Calculated properties

We ran LAK on a neutral interstitial H atom in rock-salt TaC (#225) (32-atom supercell) and found that its density of states N(E) averaged over approximately E_F ± 0.4 eV is 0.254 states/eV per atom.
We ran PET-OMat-S+D3(BJ) (machine-learned potential) on a neutral Se vacancy (next to 3 Sb) in SbAlSe3 (P3m1) (35-atom cell, from the pure elements) and found that its E_form is 1.37 eV.
We ran vdW-DF-cx on the (010) surface of Si3CSn2 (Imm2) (17.7 Å film) and found that its work function is 4.38 eV.
When the Zn2CdS3(100) surface (#119) (3.9 Å thick) is calculated with LDA, the theoretical E_g is 2.65 eV.
We ran HSE06 on a (001)-oriented film of InSc2N3 (t_film ≈ 10 Å, surface ∥ parent {110}_cubic, outermost Sc → Al) and found that its EA is 4.47 eV.
When the ZnAgPt2(110) surface (#123) (8.1 Å thick) is calculated with PBE, the density of states N(E) averaged over approximately E_F ± 0.2 eV is 0.470 states/eV per atom.
We ran PBE on Al3Ga3NAs5 (#25) and found that its unit cell dimension a is 3.933 angstrom, its b-axis length is 3.933 angstrom and its cell parameter along the c axis is 16.52 angstrom.
We ran PBEsol on a (110)-oriented film of HfCo (~9 Å thick, outermost Hf replaced by Sn) and found that its work function is 4.57 eV.
When a Ge dopant on a Ga site in a sheet of GaInSSe (1/9 substitution) is calculated with PBE, the unit cell dimension a is 3.870 angstrom, the thickness d from the bottommost to the topmost atom is 5.049 angstrom, the average nearest-neighbor distance at the 4-coordinate dopant site is 2.562 angstrom and the change in the in-plane area per atom is 1.162 %.
We ran optB86b-vdW on Sn2K2CTe (#156) and found that its density of states N(E) averaged over approximately E_F ± 0.2 eV is 0.773 states/eV per atom.
When a neutral O monovacancy in B1 MgO (32-atom supercell) is calculated with PBE, the average displacement of first-nearest-neighbor atoms away from the defect site is 0.013 angstrom and the maximum host-atom displacement is 0.013 angstrom.
When the (100) surface of HfO2 (Pca21) (5.2 Å film) is calculated with HSE06@PBE, the EA is 2.81 eV. Experiment gives HfO2 (phase not stated) an electron affinity of 2.7 eV.